DFT results

DFT (PBEsol) run on tetragonal InAl2As3 (indium aluminum arsenide) [I-4m2, tetragonal] finished: θ_D^el = 317.5 K